Calculated properties

Ga1 In1 O4 Zn1 (space group R3m, rhombohedral), Mg_In, ordered host, defect charge -1, carrier scattering of phonons omitted, direction-averaged; PBEsol (partly with r2SCAN force constants) + T-matrix and Boltzmann transport (remark: the same calculation in r2SCAN missed its lab check on dopants that give free carriers; the defect's scattering is probably a little low; the real, disordered material conducts heat much less well); lattice thermal conductivity at 300 K for a defect concentration of 1 × 10¹⁷ cm⁻³: 23.2 W/m-K; κL at 300 K with 1 × 10¹⁸ defects/cm³: 23.2 W/m-K; phonon thermal conductivity at 300 K and a defect density of 1 × 10¹⁹ cm⁻³: 23.0 W/m-K; lattice thermal conductivity κL (300 K, 1e20 defects/cm³): 21.4 W/m-K; κph (T = 300 K, n_def = 1 × 10²¹ cm⁻³): 14.9 W/m-K
reaction Al(acac)(CH3)2* → Al(CH3)2* + acac* on Ru(0001), acac: acetylacetonate; harmonic transition-state theory on r2SCAN+rVV10//rev-vdW-DF2 (remark: the same calculation in rev-vdW-DF2 missed its lab check on barriers; only an estimate, as no saddle converged; further bonds break past the saddle); lg(k_rev/s⁻¹) at 300 °C, site-normalised, unit coverages: 9.0; log10 of the reaction probability per gas-surface collision at 300 °C: 0.0
surface of dried amorphous SiO2, with exposed Si atoms under strain and 1.4 free OH per square nanometre, surface O atom (bonded to H and Si, and to Hf of the adsorbate; 0.2 Å above the adsorbate-free surface's top heavy atom) beside reacted HfF4 (split into F2Hf (on O) and 2 × F (on Si)), coverage = 0.69/nm2; HSE06 ΔSCF on r2SCAN+rVV10 geometries (remark: its lab check passed, but had no case like this; one small patch, and a learned potential made the glass; the surface is metastable, as it has a lower form; other products may be lower); binding energy Eb of the oxygen 1s level with respect to the vacuum level of the surface without adsorbates (calibrated to one measured line): 539.72 eV; XPS chemical shift of O 1s from the substrate component: 1.56 eV
OH-terminated amorphous HfO2 (6.7 OH nm⁻²), reaction Hf(NO3)4 → Hf(NO3)3* + NO3*, 1.19 nm² periodic slab, gas held at 10 Pa; transition-state theory on optB88-vdW//r2SCAN+rVV10 (remark: r2SCAN+rVV10 missed its lab check on sticking probabilities; a higher saddle may lie on the way; a lower, reacted state exists; one patch of a glass that a learned potential made); activation energy for reaction out of the adsorbed state from the Arrhenius equation at 250 °C: 0.30 eV; log10(k/s⁻¹) from the adsorbed state at 250 °C: 10.9; log10 kr (reverse reaction, kr in s⁻¹) at 250 °C: 8.1; log10 of forward reaction events per site per second at 250 °C, disregarding the reverse reaction: 4.0
gas-phase dissociation Ga(MeCp)Me2 → GaMe2 + MeCp; B2GP-PLYP-D3(BJ)//ωB97X-D3(BJ) (remark: not checked against measurements); BDE at 0 K: 3.01 eV
the reactant complex of the gas-phase reaction HfCpCl3 + Si(OH)2(OSiH3)2 → Hf(OSi(OH)(OSiH3)2)Cl3 + CpH, singlet; second reactant: a molecular model of a geminal silanol; surface modeled: silica; r2SCAN-D4//ωB97X-D3(BJ) (remark: not checked against measurements); relative enthalpy ΔH at 298 K (isolated reactants taken as zero): -59.6 kJ/mol
Ge, P_Ge–N_Ge center, at the measured lattice, charge 0, atom: Ge with 1 N at 1.94 Å and 3 Ge at 2.45 to 2.53 Å, 1.9 Å from the defect; r²SCAN; ground-state q_Bader(Ge): 0.52 e; Δq_Bader(Ge) relative to the pristine bulk: 0.52 e
reaction cyclo[CCHCHCHCHCH]* → cyclo[CCCHCHCHCH]* + H* on Si-terminated TiSi(210) (axes b < c < a); optB88-vdW//rev-vdW-DF2 (remark: not checked against measurements); energy change of the surface reaction, each species adsorbed on its own: 0.44 eV